Computed values

aluminum antimonide, Ti_{Al}, defect charge -1, spin magnetic moment 2 μB / r2SCAN / displacement of Ti from the lattice site: 0.00 Å